GGA-PBEsol gives S_N in TiN (titanium nitride) (1/16 substitution) an energy of substitution of 3.0 eV. PET-MAD-S 1.6+D3(BJ) (machine-learned potential) gives a neutral H interstitial in Ga4Te2SeS (P3m1) (32-atom cell, from the pure elements) a ΔEf of 1.1 eV. PET-OMat-S (machine-learned potential) gives H_i^{0} in LaSb2 (lanthanum diantimonide) (Cmce) (in the antimony-rich limit, using a cell of 24 atoms) a ΔEf of 0.4 eV. MS2 gives RbBS3 (P21/c) (remark: doubtful: it includes the strain energy of another functional's geometry) a ΔHf of -0.8 eV per atom. PBEsol+U predicts that W substituting for Ta (site 3 of 3) in Ta3SbO10 (Pm) (1 in 6) (remark: doubtful) has a net μ_spin per cell of 0.333 μB and a largest on-site spin moment of 0.085 μB. optB88-vdW gives a (11-20)-oriented surface of Zr2CN (R-3m) (slab thickness = 4.9 Å) an electron work function of 3.6 eV. AM05 predicts that Pt_Ru in Al4CuRu (P4/nmm) (1/4 substitution) has an average DOS within approximately ±0.4 eV of the Fermi level of 0.419 states/eV per atom. MS2 gives SnTiPb2O6 (Fm-3m) a hole effective mass (harmonic mean over directions) of 0.521 m0 and an ω_max(Γ) of the simulation cell of 828.0 1/cm. GGA-PBE gives the (10-10) surface of Nb2CO (R-3m) (4.6 Å film) a nearest-neighbor distance averaged over all atoms of 2.061 Å, a film thickness t from the outermost nuclear positions of 3.271 Å and a shortest interatomic contact of 1.964 Å. GGA-PBEsol gives IrTiSi2 (Pmc21) a ΔHf of -0.6 eV per atom. r²SCAN+rVV10 predicts that F_O in cubic antiperovskite lithium oxychloride (1/8 substitution) (remark: doubtful: the moment doesn't fit the electron count, so bands are partly filled on this k-mesh) has a net μ_spin per cell of 0.629 μB and a largest on-site spin moment of 0.004 μB. LDA gives Nb_W (next to 2 Mo and 6 W) in Mo2W3 (Fmmm) (doped with 8.33% niobium) an average DOS within approximately ±0.4 eV of the Fermi level of 0.568 states/eV per atom. HSE06+D3(BJ) predicts that a (11-20)-oriented surface of Al2GaInP4 (R3m) (slab thickness = 9.8 Å) has a calculated electronic band gap of 1.7 eV. GGA-PBE gives a (10-10)-oriented surface of MoNiP2 (P63/mmc) (slab thickness = 5.8 Å) an average DOS within approximately ±0.2 eV of the Fermi level of 0.637 states/eV per atom. In experiments on CdTe (F-43m), the ionisation energy is 5.8 eV. PBEsol+D3(BJ) gives a (11-20)-oriented surface of wurtzite cadmium telluride (P63mc) (slab thickness = 9.3 Å) a VBM depth below vacuum of 5.4 eV. r²SCAN+rVV10 gives Se_As^{0} in LiAsSe2 (C2/m) (32-atom supercell) a calculated HOMO-LUMO gap of 0.000 eV.